DFT results

Compound; Symmetry; System; Method; Calculated band gap [eV]
hexagonal HfZrB₄ (112̄0); P6/mmm; slab thickness = 6.3 Å; HSE06; 0.0
rhombohedral CdSnAsSb; R3m; -; MS-PBEl; 0.0
orthorhombic Ba₃Ge₄ (010); Immm; slab thickness = 5.0 Å; HISS; 0.0
CsLiPbSe₂; -; (001) slab, thickness ≈ 10 Å, indices referred to the ordered cell; HSE06; 2.2
tetragonal BaMgAu (101); P4/nmm; slab thickness = 15.9 Å; HSE06; 0.0
tetragonal HfTiGe (001); I4/mmm; slab thickness = 22.1 Å; HSE06; 0.0
BaFe₂H₆; -; (101̄1) slab, approximately 9 Å thick, indexed in the ordered unit cell, with F on the outermost H sites; HSE06; 0.0
CoCuAl; P21/m; (100) surface, 3.8 Å film; HSE06; 0.0